Calculated properties

Formula; Space group; Case; Theory; Remark; Result
gaseous BCl3(NCMe); -; name: (acetonitrile)trichloroboron; binary-encounter-Bethe (BEB) theory on Hartree-Fock orbitals with an ωB97M-V threshold; not checked against measurements; "ionization rate constant K_iz for Maxwellian electrons at T_e = 2 eV 3.6e-16 m³/s; ionization rate constant K_iz for Maxwellian electrons at T_e = 3 eV 3.2e-15 m³/s; ionization rate constant K_iz for Maxwellian electrons at T_e = 5 eV 2.2e-14 m³/s; ionization rate constant K_iz for Maxwellian electrons at T_e = 10 eV 1.2e-13 m³/s"
dissociative ionization of gaseous FCO into CF + O⁺ + 2 e⁻ by electron impact; -; -; r2SCAN-D4//ωB97X-D3(BJ); not checked against measurements; thermochemical threshold at 0 K 20.80 eV
amorphous oxide with a metal composition of In:Ga:Zn = 1:2:1; -; "O atom (of a hydroxyl; neighbours In at 2.21 Å (which has 6 O), In at 2.25 Å (5 O); H at 0.977 Å; 0.98 Å from the defect) at interstitial H (charge +1; as a hydroxyl; nearest metals Ga at 2.4 Å, In at 2.6 Å, In at 2.7 Å, In at 2.9 Å and In at 3.0 Å), 1 eV broadening, energy scale calibrated to ZnO's measured peak"; r2SCAN with half a core hole; "not checked against measurements; a learned potential made the glass"; "absolute height of the 1st of 3 peaks in the oxygen K-edge absorption spectrum 0.93 Mb; O K-edge XANES peak height (absolute cross section, 2nd of 3 peaks) 0.79 Mb; O K-edge absorption cross section at the 3rd of 3 peaks 1.22 Mb"
F/AlN(0001) at θ = 0.75 F per surface Al; -; "surface Al atom (bonded to 3 N, and to Cl of the adsorbate; 1.7 Å below the adsorbate-free surface's top heavy atom) beside reacted AlCl3 (split into AlCl2 (on Al and F) and Cl (on Al)), coverage 1.00 per nm²"; PBEsol ΔSCF on r2SCAN+rVV10 geometries; "its lab check passed, but had no case like this; the slab has an unscreened polarization field; the slab's own field lowers the top's lines by roughly 0.55 eV against the substrate's; other products may be lower"; Al 2p3/2 core-level shift with respect to the substrate line -0.15 eV
freestanding (111)-oriented cubic fluorite CeO₂ (Fm-3m) film 4 cation layers thick; -; bare; r2SCAN+rVV10; not checked against measurements; "tensile surface stress along the 7.67 Å in-plane lattice vector (compression negative) 3.59 N/m; surface stress f_⊥ (perpendicular to the 7.67 Å cell edge, positive for tension) 3.59 N/m; magnitude of the surface shear stress along the 7.67 Å cell edge 0.00 N/m"
surface-bound SiF₂ on silicon-terminated NiSi₂(111); -; -; rev-vdW-DF2; -; "shortest Si-Si bond length at the adsorbate/surface interface 2.43 Å; length of the F–Si bond in the adsorbed state 1.61 Å"
formation of the RuF⁺/NH₂⁻ ion pair in electron collisions with free RuF(NH₂) molecules; -; -; PBE0-D3(BJ)//ωB97X-D3(BJ); not checked against measurements; thermochemical threshold at 0 K 11.04 eV
non-crystalline InGaZnO₄ formed by cooling at 3 kelvin per picosecond; -; "O atom (neighbours Ga at 1.81 Å (which has 4 O), Zn at 1.89 Å (3 O), Zn at 1.97 Å (4 O); 2.97 Å from the defect) at an O vacancy holding one H (charge +1; as H on metal; the missing O was bonded to 2 Ga and 2 Zn; nearest metals Zn at 1.6 Å, Zn at 2.2 Å, Ga at 2.3 Å, Ga at 2.6 Å and Ga at 3.5 Å)"; r2SCAN; "not checked against measurements; a learned potential made the glass; without the cell's charged background, about 0.2 eV higher per unit of positive charge; with the core hole its sign may differ"; "initial-state contribution to the O 1s binding energy shift from the average over O atoms in the defect-free film -0.59 eV; defect-induced initial-state shift in the O 1s binding energy of the same atom -0.94 eV"
Ni₂Si; Pnma; O trapped at a vacancy of Si, O next to 1 Si and 4 Ni, including the vacancy's formation, O taken from O2 gas, removed Si referred to the pure element; RPBE on rescaled r2SCAN geometries; not checked against measurements; "E_sol (no ZPE) 1.63 eV; solution energy E_sol with r²SCAN ZPE 1.67 eV"
ZrCuSiP; P4/nmm; r2SCAN structure; r2SCAN with spin–orbit coupling + Boltzmann transport with a constant relaxation time; "the same calculation in r2SCAN missed its lab check on Hall coefficients for a constant mean free path; a component's sign depends on the scattering that is assumed; so anisotropic that a polycrystal's value can lie far from the mean"; "ordinary R_H at 295 K (H ∥ a, low-field limit, negative if electron-like) -8.60 ×10⁻¹⁰ m³/C; normal Hall coefficient at 295 K in a weak magnetic field parallel to c (negative for n-type conduction) 3.67 ×10⁻¹⁰ m³/C; direction-averaged ordinary low-field Hall coefficient R_H at 295 K (negative for electrons) -4.51 ×10⁻¹⁰ m³/C"
4H-SiC; P6₃mc; complex of oxygen replacing carbon and a carbon vacancy, 4H polytype, charge -1, spin 1/2, on the hexagonal site of C and the quasi-cubic site of C, about Cs symmetry, nucleus: C with 4 Si at 1.84 to 2.19 Å, 2.19 Å from the atom with the most spin, mean of 2 alike; r2SCAN on HSE06 geometries; in a test radical the isotropic part was over 25% off the all-electron value; "A_iso(¹³C) 70.6 MHz; axial component b of the carbon-13 hyperfine tensor (A∥ = a + 2b) 4.84 MHz"
O-site vacancy in amorphous quaternary In–Ga–Zn–O, In:Ga:Zn = 4:1:1; -; 174-atom sample no. 2, Fermi level at the conduction band minimum, against ½O2; HISS; "a learned potential made the glass; not checked against measurements; corrected for the glass's own relaxation"; combined formation (lowest) and long-range migration energy, E_f + E_b, in the +2 charge state 4.29 eV